compound	system	functional	remark	distance from Ti to its nearest bonded N neighbour [Å]	longest Ti-N bond distance [Å]	titanium–oxygen bond distance to the adsorbate [Å]	titanium–aluminum bond distance to the adsorbate [Å]
bare TiN (100) substrate	surface Ti atom (bonded to 5 N, and to O and Al of the adsorbate; 0.1 Å below the adsorbate-free surface's top heavy atom) beside the adsorbed product of the step AlMe2(OiPr) → AlMe(OiPr)* + Me*, coverage 0.86 × 10¹⁴ cm⁻²	r²SCAN+rVV10	the program warned about the relaxation's electronic state; the product may have lower forms	2.00	2.29	2.24	2.51